{"formula": "monoclinic La3YCo2In2", "sg": "Cm", "xc": "DFT (r2SCAN)", "formation energy [eV per atom]": -0.3}
{"formula": "tetragonal SmMoO4", "sg": "I41/amd", "xc": "DFT-PBEsol", "formation energy [eV per atom]": -2.6}
{"formula": "orthorhombic Ga3AlP3As", "sg": "Pmm2", "xc": "DFT-PBEsol", "formation energy [eV per atom]": -0.4}
{"formula": "tetragonal AgIn3P2Te2", "sg": "P-4m2", "xc": "hybrid DFT (HSE06)", "formation energy [eV per atom]": -0.3}
{"formula": "rhombohedral Ru2Rh2Co3", "sg": "R3m", "xc": "vdW-DF2", "remark": "doubtful: it includes the strain energy of another functional's geometry", "formation energy [eV per atom]": 0.2}
{"formula": "CuAsF5", "sg": "C2/c", "case": "sheet, 1 layer", "xc": "SevenNet-0+D3(BJ) (machine-learned potential)", "remark": "not the ground state", "formation energy [eV per atom]": -1.7}
{"formula": "orthorhombic Ti3Ru3Ir2PtSn3", "sg": "Imm2", "xc": "DFT-PBEsol", "formation energy [eV per atom]": -0.6}
{"formula": "Sr4MgZnSb3As", "sg": "Cm", "xc": "DFT-PBEsol", "formation energy [eV per atom]": -0.9}
{"formula": "hexagonal TaNiSi", "sg": "P-62m", "xc": "DFT-PBEsol", "formation energy [eV per atom]": -0.7}
{"formula": "trigonal BaYPd2Ga2", "sg": "P-3m1", "xc": "DFT-PBEsol", "formation energy [eV per atom]": -0.8}
{"formula": "monoclinic Ba2Bi2S5", "sg": "C2/m", "xc": "DFT-PBEsol", "formation energy [eV per atom]": -1.2}
{"formula": "monoclinic BiSb3SeTe5", "sg": "Cm", "xc": "rev-vdW-DF2", "formation energy [eV per atom]": -0.2}
{"formula": "rhombohedral Nb3W3Ga2", "sg": "R32", "xc": "DFT (LDA)", "remark": "doubtful: it includes the strain energy of another functional's geometry", "formation energy [eV per atom]": -0.1}
{"formula": "tetragonal CaFeC", "sg": "P4/nmm", "xc": "optB86b-vdW", "remark": "doubtful: it includes the strain energy of another functional's geometry", "formation energy [eV per atom]": -0.2}
{"formula": "LaHf2Ir2", "sg": "I4/mmm", "xc": "PET-OMAD-S (machine-learned potential)", "formation energy [eV per atom]": -0.8}
{"formula": "rhombohedral CaHgBr2", "sg": "R-3m", "xc": "DFT (LDA)", "remark": "doubtful: it includes the strain energy of another functional's geometry", "formation energy [eV per atom]": -1.6}
{"formula": "Au6Ag2In", "sg": "C2/m", "xc": "DFT (r2SCAN)", "formation energy [eV per atom]": -0.1}
{"formula": "monoclinic Ni6Ag2Co3CuSn4", "sg": "Cm", "xc": "hybrid DFT (HSE06)", "remark": "doubtful: it includes the strain energy of another functional's geometry", "formation energy [eV per atom]": 0.0}
{"formula": "tetragonal Ni5SnSe2", "sg": "I4/mmm", "case": "sheet, 1 layer", "xc": "r²SCAN+rVV10", "formation energy [eV per atom]": -0.2}
{"formula": "monoclinic Ca2LaInSeS3", "sg": "Pm", "xc": "MS1", "formation energy [eV per atom]": -1.8}
{"formula": "V2O5", "sg": "C2/m", "case": "sheet, 1 layer", "xc": "DFT (r2SCAN)", "remark": "doubtful: it includes the strain energy of another functional's geometry", "formation energy [eV per atom]": -2.4}
{"formula": "trigonal SrRh2O6", "sg": "P-31m", "xc": "MACE-MPA-0 (machine-learned potential)", "formation energy [eV per atom]": -1.3}
{"formula": "rhombohedral BaZn2Al", "sg": "R3m", "xc": "DFT-PBEsol", "formation energy [eV per atom]": -0.2}
{"formula": "orthorhombic TiSnGe2O8", "sg": "Immm", "xc": "SevenNet-0+D3(BJ) (machine-learned potential)", "formation energy [eV per atom]": -2.1}
{"formula": "orthorhombic GaAlSe3", "sg": "Cmc21", "xc": "r²SCAN+D3(BJ)", "formation energy [eV per atom]": -0.8}
{"formula": "monoclinic gallium orthoniobate", "sg": "C2/m", "xc": "hybrid DFT (HSE06)", "formation energy [eV per atom]": -2.5}
{"formula": "cubic Nb7WCo16", "sg": "P-43m", "xc": "hybrid DFT (HSE06)", "formation energy [eV per atom]": 0.4}
{"formula": "trigonal FeCo7Pd4", "sg": "P3m1", "xc": "vdW-DF-cx", "remark": "doubtful: it includes the strain energy of another functional's geometry", "formation energy [eV per atom]": 0.1}
{"formula": "tetragonal ordered Ta2W0.5Mo0.5", "sg": "P4/mmm", "xc": "r²SCAN+SOC", "formation energy [eV per atom]": -0.1}
{"formula": "orthorhombic TaRuSi", "sg": "Pnma", "xc": "DFT-PBEsol", "formation energy [eV per atom]": -0.7}
{"formula": "CdHgZn2Te2Se2", "sg": "Pm", "xc": "PET-MAD-S 1.6 (machine-learned potential)", "formation energy [eV per atom]": -0.6}
{"formula": "orthorhombic RuCo2Ni2RhAl6", "sg": "Pmm2", "xc": "MACE-MPA-0 (machine-learned potential)", "formation energy [eV per atom]": -0.7}